Computed values

We ran HSE06 at r²SCAN's lattice on C on O's site next to N on O's site in α-Al2O3 (R-3c) (charge +3, C1 symmetry, local vibrational mode: the highest of 2, shared by the defect's C and N) (remark: its lab check passed, but had no case like this) and found that its harmonic wavenumber is 1537 cm-1.
We ran PBEsol at r²SCAN's lattice on the S_N-Nᵢ associate in wurtzite gallium mononitride (P6₃mc, no. 186) (charge 0, Cs symmetry, local vibrational mode: the 2nd highest of 4) and found that its harmonic wavenumber is 794 cm-1.
We ran r²SCAN+rVV10 on the band of the antisymmetric N-H stretch of hydrogen-bonded NH2 bonded to Si (the lower in wavenumber of 2 such; 3 modes per cell) at the reacting site after the step N-MoF5* + NH3 → N-MoF4(NH2)* + HF (earlier: MoF6 binds at N-H and loses F as HF; one surface proton had also moved) on β-Si₃N₄(0001) covered with NH₂ (6.0 nm⁻²) and NH (6.0 nm⁻²) (1.5 nm² surface cell) (remark: such values missed their lab check in r2SCAN+rVV10; the product may have lower forms) and found that its harmonic wavenumber (intensity-weighted mean) is 3568 cm-1 and its harmonic wavenumber with D in place of H is 2627 cm-1.
When the P_C-Cᵢ associate in 4H-carborundum (P6₃mc, no. 186) (4H polytype, charge +1, C1 symmetry, local vibrational mode: the 2nd highest of 2) is calculated with DFT (r2SCAN) (remark: may lie within the host's longitudinal optical band), the harmonic wavenumber is 966 cm-1.
When the band of the bend of OH bonded to Hf (one mode per cell) at the reacting site before the step O-H* + SiMe3(NMe2) → O-SiMe3* + HNMe2 on HfO₂(-111) (monoclinic, hydroxylated, terminal OH 2.3/nm², bridging OH 2.3/nm²) (1.3 nm² surface cell) is calculated with DFT (PBEsol) (remark: such values missed their lab check in r2SCAN+rVV10), the harmonic wavenumber is 685 cm-1.
When the band of the Si-H stretch of SiH bonded to three Si (2 modes per cell) at the reacting site after the step O-H* + MoO2Cl2 → O-MoO2Cl* + HCl on (2×1)-reconstructed Si(100) surface with each dimer capped by one OH and one H and all OH on the same side of the row (1.2 nm² surface cell) is calculated with rev-vdW-DF2 (remark: the product may have lower forms), the harmonic wavenumber (intensity-weighted mean) is 2102 cm-1.
When the C_Si-Ge_Si associate in α-quartz silicon(IV) oxide (P3₂21, no. 154) (charge 0, C1 symmetry, local vibrational mode: the 3rd highest of 5, in a phonon gap) is calculated with PBEsol at r²SCAN's lattice (remark: its lab check passed, but had no case like this), the harmonic wavenumber is 947 cm-1.
When the band of the Ga-O stretch of OH bonded to Ga (the 3rd highest in wavenumber of 3 such; 2 modes per cell) on (010) facet of beta-phase Ga₂O₃ hydroxylated to 5.8 terminal and 5.8 bridging OH sites per nm² (1.4 nm² surface cell) is calculated with DFT (PBEsol) (remark: such values missed their lab check in r2SCAN+rVV10), the harmonic wavenumber (intensity-weighted mean) is 458 cm-1.